{"formula": "orthorhombic Mo3W2Nb", "sg": "Cmmm", "case": "neutral tungsten vacancy defect, 36 atoms per supercell, pure elements as reference", "xc": "DFT-PBEsol", "E_f [eV]": 3.86}
{"formula": "trigonal Hg2BeTe3", "sg": "P3m1", "case": "neutral mercury vacancy defect (site 1 of 4), 36 atoms per supercell, pure elements as reference", "xc": "DFT-PBEsol", "E_f [eV]": 0.73}
{"formula": "orthorhombic Al2Ga3B3P8", "sg": "P222", "case": "neutral oxygen interstitial defect, 32 atoms per supercell, pure elements as reference", "xc": "vdW-DF2", "remark": "doubtful: it includes the strain energy of another functional's geometry", "E_f [eV]": -1.84}
{"formula": "hexagonal BiAg6Mg", "sg": "P-6m2", "case": "neutral bismuth-on-silver antisite (site 2 of 2), 24 atoms per supercell, pure elements as reference", "xc": "vdW-DF-cx", "remark": "doubtful: it includes the strain energy of another functional's geometry", "E_f [eV]": 0.27}